## aqueous Si-O scission with the HF/H3O⁺ pair as the etchant (Si(OSiH3)3-OSiH3 cluster for SiO2), 3 extra explicit H2O, [preassociated etchant] = 1 M, associative mechanism
ωB97M-V/SMD//B3LYP-D4 results
remark: this method missed its lab check
overall free-energy barrier ΔG‡ (25 °C, largest climb from the reactants or any earlier minimum): 74.0 kJ mol⁻¹
log10 of the pseudo-first-order Eyring rate constant per bond in s⁻¹ at 25 °C and 1 mol/L preassociated etchant: -0.2

## low-density amorphous InGaZnO4 (4.75 g/cm³), O atom (bonded to 1 In, 1 Ga and 2 Zn; 3.59 Å from the defect) at an O vacancy (charge +2; the missing O was bonded to 2 In and 2 Zn; nearest metals Zn at 1.9 Å, Zn at 2.3 Å, In at 2.3 Å, In at 3.0 Å and Zn at 3.3 Å)
LAK on r2SCAN geometries results
remark: such values missed their lab check; a learned potential made the glass; the structure isn't a minimum in HSE06; includes a lasting rearrangement of the glass
¹⁷O quadrupole coupling constant (C_Q): 3.78 MHz

## amorphous SiO2 with 4.1 OH per nm², reaction [C6H14Si]H* + RuO4 → [C6H14Si]ORuO2(OH)* at a full inhibitor layer of butyl(dimethylamino)dimethylsilane (bound by SiMe2(nBu)(NMe2) + H* → SiC6H15* + C2H7N; 2.1 per nm²), less one molecule per cell,, 1.45 nm² cell
r2SCAN+rVV10 results
remark: not checked against measurements; one patch of a glass that a learned potential made; the slab has a lower form
transition-state energy relative to the separated reactants: 0.60 eV
activation energy from the adsorbed state: 1.15 eV
final-state energy with products adsorbed, relative to reactants at infinite separation: -1.09 eV

## amorphous In-Ga-Zn oxide (In:Ga:Zn = 1:1:2), O atom (neighbours Ga at 1.80 Å (which has 4 O), Ga at 2.06 Å (6 O), In at 2.11 Å (5 O); 3.51 Å from the defect) at an O vacancy (charge 0; the missing O was bonded to 1 In, 1 Ga and 2 Zn; nearest metals Zn at 1.6 Å, Zn at 1.7 Å, In at 2.1 Å, Ga at 2.9 Å and Ga at 3.7 Å), 1 eV broadening, energy scale calibrated to ZnO's measured peak
LAK with a full core hole on r2SCAN geometries results
remark: not checked against measurements; a learned potential made the glass; includes a lasting rearrangement of the glass
absolute height of the 1st of 4 peaks in the oxygen K-edge absorption spectrum: 0.77 Mb
O K-edge XAS intensity at the top of peak 2 of 4 (as a cross section): 1.01 Mb
O K-edge absorption cross section at the 3rd of 4 peaks: 0.62 Mb
O K-edge absorption cross section at the 4th of 4 peaks: 0.50 Mb

## TaH2 in Fm-3m, DFT-r2SCAN optimised crystal structure
r2SCAN with spin–orbit coupling results
product of bulk resistivity and electron mean free path, ρ₀λ, for constant mean free path: 7.53 ×10⁻¹⁶ Ω m²

## anatase (TiO2), Ir-for-Ti substitution
r2SCAN results
Bader charge of the Ir atom in charge state +5: 2.67 e
Bader charge of the Ir atom in charge state +4: 2.58 e
Bader charge of the Ir atom in charge state +3: 2.47 e
Bader charge of the Ir atom in charge state +2: 2.36 e
Bader charge of the Ir atom in charge state +1: 2.16 e
Bader charge of the Ir atom in charge state 0: 1.92 e

## [WO2(HPO4)(H2PO4)(OH)(H2O)]2- in aqueous media, distorted octahedral, singlet, ligand bound by 2 phosphoryl O, protonated at phosphoryl O ×3; ligand, in any protonation state: phosphate
B3LYP-D4/C-PCM with no outer waters results
shortest bond length from W to the ligand's phosphoryl O: 1.990 Å
longest bond length from W to the ligand's phosphoryl O: 2.158 Å
shortest bond length from W to oxo: 1.740 Å
longest bond length from W to oxo: 1.748 Å
bond distance between tungsten and the hydroxyl oxygen: 1.944 angstrom
d(W–OH2): 2.336 angstrom

## surface reaction SiH2OC(CF3)(CHC(CF3)(O))(ads) → hfac(ads) + SiH2(ads) on Cu(111), hfac: hexafluoroacetylacetonate
harmonic transition-state theory on rev-vdW-DF2 results
remark: this method missed its lab check on barriers
200 °C forward rate constant, log10(k/s⁻¹): 6.4
300 °C forward rate constant, log10(k/s⁻¹): 7.5
400 °C forward rate constant, log10(k/s⁻¹): 8.3
base-10 logarithm of the per-site reverse rate constant in s⁻¹ at 300 °C and unit coverages: 11.9

## gaseous PtCl(CO)⁺, singlet, cation of: carbonylchloroplatinum
B2GP-PLYP-D3(BJ)//ωB97X-D3(BJ) results
singlet-to-triplet electronic energy change: 0.55 eV

## Ti(0001) with 0.8 I per nm² on its terrace, etch step *TiI + *I → TiI2(g) (the Ti is an adatom, and takes I from the terrace), 1.19 nm² cell
r2SCAN+rVV10 results
remark: not checked against measurements; r2SCAN+rVV10's magnetism here may be an artefact; the open-shell product is less sure
overall reaction energy to the desorbed products: 5.09 eV
energy of the desorbed gaseous product relative to its adsorbed state: 5.06 eV

## HfO2 in non-crystalline form, one N2 molecule, at the limiting aperture of a single model cell, centered 1.68 Å from the closest atom of the undeformed glass, with a nearest contact of 1.74 Å from diffusant N to network O
PBE0-D3(BJ) on r2SCAN+rVV10 geometries results
remark: not checked against measurements; a learned potential made the glass; for the intact gas, which may also react with the glass; the gas reacts beyond the saddle; the gas is partly an ion, which semilocal DFT favours; a lower path may be missing
permeation activation energy EP (maximum along the most favorable pathway through the glass, measured from the free gas): 5.20 eV
ETS − E_min for diffusion (TS: highest point of the easiest path through the glass, min: lowest-energy site): 4.61 eV

## wz-ZnO with a cation-site Be concentration of 50%, fully relaxed Zn24Be24O48 supercell, one special quasi-random structure
PBEsol results
remark: the same calculation in r2SCAN+rVV10 missed its lab check
ordinary component of the high-frequency dielectric tensor, E ⊥ c: 3.85
high-frequency relative permittivity ε∞ along c: 3.94

## Mo in Im-3m, [111] tensile deformation with full transverse and shear relaxation
r2SCAN results
remark: past the first instability in r2SCAN
separation of the neighboring molybdenum atoms pulled apart most under tensile loading to 22.5% strain: 3.343 angstrom
separation of the neighboring molybdenum atoms pulled apart most under tensile loading to 25% strain: 3.411 angstrom
separation of the neighboring molybdenum atoms pulled apart most under tensile loading to 27.5% strain: 3.480 angstrom

## iPrOH adsorbed on Ru(0001), with a full layer of H in fcc hollows, coverage 0.99 per nm², intact
rev-vdW-DF2 results
remark: not checked against measurements
binding energy to the surface (negative if bound): -0.36 eV

## reaction Al(MeCp)(CH3)2* → Al(MeCp)(CH3)* + CH3* on Al/Sc-terminated Al3Sc(111)
rev-vdW-DF2 results
remark: this method missed its lab check
activation energy (Ea) relative to the adsorbed reactant state: 0.48 eV
ETS − E(gas-phase reactant): -1.05 eV

## gaseous Ge(GeH3)Cl3⁻, doublet, anion of: trichloro(germyl)germane
ωB97X-D3(BJ) results
interatomic distance d(Ge-Ge): 2.429 angstrom
shortest distance from the central germanium atom to a ligand chlorine atom: 2.224 angstrom
longest center-to-ligand Ge–Cl distance: 2.382 angstrom
smallest Cl-Ge-Cl angle (at the central atom): 100 degrees
largest Cl-Ge-Cl angle (at the central atom): 154 degrees
smallest Cl-Ge-Ge angle (at the central atom): 96 degrees